Simulation summary

Q: What does r2SCAN give for Si: silicon with 2 Cu and 1 H added, in charge state −1, structure 34ed9f?
A: The ΔE vs. initial structure is -0.88 eV.

Q: What does PBEsol give for HfO2: monoclinic HfO2 with 2 C and 2 F added, and 2 O removed, structure 927f59?
A: The ΔE vs. initial structure is -0.17 eV.